r2SCAN meta-GGA predicts that B3Ga2 (space group P-3m1, #164) has an E_f of 0.33 eV atom⁻¹.